Pr2Pd2Cd in P4/mbm | r²SCAN | ħω_p 3.62 eV | rms electron group velocity at E_F 4.37 ×10⁵ m/s | interconnect figure of merit ρλ 17.7 ×10⁻¹⁶ Ω m² | plasma frequency along the direction where it is lowest 3.59 eV | largest intraband plasma frequency 3.67 eV | figure of merit ρλ along the optimal transport axis 15.6 ×10⁻¹⁶ Ω m²
Ni8RhSe8 in Fm-3m | r²SCAN | formation enthalpy -0.34 eV per atom
HfNbSe4 in P2/m | r²SCAN+rVV10 | CIELAB lightness L* 62 | a* value 7 | CIELAB yellow-blue coordinate b* 10 | C* (CIELAB color) 12
AuTa2S6 in C2/m | r²SCAN+rVV10 | λ at the reflectance dip 700 nm | reflectivity at the dip wavelength 25 %
TaNb3W2Mo6 in Immm | r²SCAN | ρλ along the worst axis 10.6 ×10⁻¹⁶ Ω m²
MgSiAsP in I2_12_12_1 | r²SCAN | dE_g/dP -41.8 meV/GPa | calculated band gap volume deformation potential 2.98 eV | calculated hydrostatic deformation potential of the lowest direct gap (dE/d ln V) 2.98 eV | bulk modulus B 71.2 GPa
Na3UV2S6 in C2/m | r²SCAN shifted to the HSE06 gap | calculated offset of the absorption onset above the band gap 0.11 eV | energy at which direct absorption first reaches 10 per micrometre 1.55 eV | absorption coefficient at 589 nm from direct transitions 36 per μm | ideal solar cell efficiency for a 0.5 μm thick absorber with direct absorption only 27.3 %
TlCuGaF6 in C2 | r²SCAN+U | mean Tl Bader volume 31.9 Å^3 | mean Cu Bader volume 9.2 Å^3 | mean Ga Bader volume 6.6 Å^3 | mean F Bader volume 15.1 Å^3
Ca2PbCuF8 in P-1 | r²SCAN | Cu magnetic moment 0.76 μ_B
Cs2PoCl6 in Fm-3m | r²SCAN+rVV10 | average electron effective mass 0.66 m0
Au2Sb3 in R-3m | r²SCAN+rVV10 | mean Au Bader volume 22.8 Å^3 | mean Sb Bader volume 24.7 Å^3
BaLa2Ni in R-3m | r²SCAN | mean Ba Bader volume 50.7 Å^3 | mean La Bader volume 38.2 Å^3 | mean Ni Bader volume 28.8 Å^3
LaTaO4 in P21/c | r²SCAN | r2SCAN band gap without spin-orbit coupling 3.28 eV
V7Au in Pm-3 | r²SCAN | volume-normalized absorption cross section of a small nanosphere in water (400–700 nm) 12 μm²/μm³ | volume-normalized absorption cross section of a small nanosphere in water (700–1350 nm) 2.9 μm²/μm³
Na2CaPuF8 in I-4m2 | r²SCAN+U | mean Na Bader volume 8.0 Å^3 | mean Ca Bader volume 11.4 Å^3 | mean Pu Bader volume 15.2 Å^3 | mean F Bader volume 14.7 Å^3
BaMnH2Cl8 in C2/m | r²SCAN+U+rVV10 | energy above the convex hull 58 meV per atom | mass per unit volume 2.84 g/cc
Si2C2H3Cl5 in P-1 | r²SCAN+rVV10 | m_e* at 21° from [1−11] 0.79 m0 | m_e* at 21° from [110] 1.3 m0 | m_e* at 19° from [011] 1.7 m0
C16H18ClNO2S in P-1 | r²SCAN+rVV10 shifted to the HSE06 gap | refractive index n (λ → ∞) 1.73 | high-frequency relative permittivity 2.99 | refractive index at 589 nm 1.76 | long-wavelength refractive-index anisotropy 0.157 | refractive-index anisotropy at 589 nm 0.172 | V_d 31
Na2Hg(HF2)F4 in Pnnm | r²SCAN | electron mass parallel to the c-axis 11 m0 | m_e*[010] 29 m0 | m_e* along a 48 m0
Y5Ge3O in P6_3/mcm | r²SCAN | ⟨q_Bader⟩(Y) 1.61 e | ⟨q_Bader⟩(Ge) -2.18 e | ⟨q_Bader⟩(O) -1.53 e
SnSb3As in Cc | r²SCAN+rVV10 | ⟨q_Bader⟩(Sn) 0.36 e | ⟨q_Bader⟩(Sb) 0.02 e | ⟨q_Bader⟩(As) -0.43 e
La4GeSb2 in I-42d | r²SCAN+rVV10 | bulk modulus B_0 50 GPa
TiVFe4 in F-43m | r²SCAN | log-log slope of magnetic moment versus volume 1.30 | bulk modulus B 140 GPa
CsAg2Cl3 in Immm | r²SCAN+rVV10 | energy separation between the two highest valence bands 0.37 eV